Calculated properties

Q: What does rev-vdW-DF2 give for a substitutional Bi impurity at the S site (site 1 of 2) in ZnPS₃ in C2/m, No. 12 (1-in-18 replacement) (remark: doubtful)?
A: The total spin magnetic moment of the cell is 0.330 μ_B and the largest local magnetic moment (spin contribution) is 0.078 μ_B.

Q: What does PBE give for a neutral Al antisite on the In site (site 3 of 3) in In₃Al₂AsSb₄ in Cm, No. 8 (30-atom simulation cell, with respect to the elemental phases) (remark: doubtful)?
A: The formation energy E_f is -0.10 eV.

Q: What does PBE give for GeSn₂N₄ in Pm, No. 6 (remark: doubtful: it includes the strain energy of another functional's geometry)?
A: The E_f is 0.26 eV atom⁻¹.

Task: estimate the PBE+D3 result for a neutral Al antisite on the Ga site in GaAlNAs in R3m, No. 160 (calculated in a cell of 28 atoms).
Answer: density of electronic states g(E) within roughly 0.4 eV on either side of the Fermi level 0.157 states/eV per atom

Q: What does RPBE give for a neutral W vacancy in Nb2WCN2 in P3m1 (24-atom cell)?
A: The density of electronic states g(E) within roughly 0.4 eV on either side of the Fermi level is 0.363 states/eV per atom.

Task: estimate the r²SCAN result for the (001) surface of HfGe2 in Cmcm (9.4 Å film).
Answer: density of electronic states g(E) within roughly 0.2 eV on either side of the Fermi level 0.319 states/eV per atom

Q: What does Stillinger-Weber (force field) give for Zn₄TeSe₂S in P4̄2m, No. 111?
A: The modulus of rigidity (Hill average) is 33.17 GPa, the Young's modulus (Voigt–Reuss–Hill average) is 86.84 GPa, the largest normal-mode wavenumber at the simulation cell's Brillouin-zone center is 411.6 cm-1, the mixing enthalpy with respect to P4̄3m Zn₄Se₃S and P4̄3m Zn₄Te₃S is 16.65 meV/atom, the Poisson's ratio (Voigt–Reuss–Hill average) is 0.309 and the aggregate compressional wave velocity VP is 4.849 km/s.

Task: estimate the PBE result for the ordered Cd₀.₅Zn₀.₅O(112̄0) surface in R3m, No. 160 (3.4 Å thick film).
Answer: calculated band gap Eg 1.53 eV

Task: estimate the PBEsol result for HfWO5 in Pmma.
Answer: V/N 12.5 Å3/atom

Task: estimate the PBEsol result for Hg3Sn in C2/m.
Answer: average distance d_avg from Hg to the 12 nearest atoms 3.261 Å

Q: What does r2SCAN+D3(BJ) give for the (110) surface of LuAuSn in F-43m (7.0 Å film) (remark: doubtful: it includes the strain energy of another functional's geometry)?
A: The surface energy per unit area is 1.59 J m⁻².

Q: What does HSE06 give for ordered Sc₀.₇₅Al₀.₂₅N in I4/mmm, No. 139?
A: The calculated largest energy gap near the Fermi level is 1.455 eV and the calculated occupied-unoccupied gap is 1.455 eV.

Q: What does PBEsol give for ordered Zr₀.₅Ti₀.₅Si in Pmn2₁, No. 31?
A: The density of electronic states g(E) within roughly 0.2 eV on either side of the Fermi level is 0.289 states/eV per atom.

Task: estimate the LDA result for BiSbSTe₂ in R3m, No. 160 (remark: without LO-TO splitting).
Answer: highest optical phonon frequency at Γ 204 cm-1

Task: estimate the PBEsol result for ReSTe in R3m.
Answer: density of electronic states g(E) within roughly 0.2 eV on either side of the Fermi level 0.744 states/eV per atom and average band velocity magnitude at EF 3.241 10⁵ m/s

Q: What does LDA give for the (11-20) surface of InGaZnO4 in R3m (8.2 Å film)?
A: The surface energy per unit area is 1.32 J m⁻².